DFT results

## CaLa3Rh [Pm-3m]
DFT-r2SCAN results
bulk modulus: 37 GPa

## HfWSi [Pnma]
DFT-r2SCAN results
field gradient Vzz (Hf): 7.75 ×10²¹ V/m²
field gradient's asymmetry (Hf): 0.30
quadrupole coupling size (Hf): 632 MHz
highest NQR line (Hf): 134 MHz
field gradient Vzz (W): -19.1 ×10²¹ V/m²
field gradient's asymmetry (W): 0.71